Simulation summary

crystal & functional & remark & specific resistance [fΩ m²] & mean electron reflection probability [%] & Landauer conductance per area [×10¹⁵ S/m²] \\
\hline
Σ27 (115)[1-10] symmetric tilt grain boundary in rock-salt TaC & LAK + Landauer transport & the same calculation in r2SCAN missed its lab check on pure metals' clean boundaries & 1.96 & 66.7 & 0.3393 \\
(41-51) twin boundary in WC-type WC & LAK + Landauer transport & the same calculation in r2SCAN missed its lab check on pure metals' clean boundaries & 17.4 & 78.0 & 0.04482 \\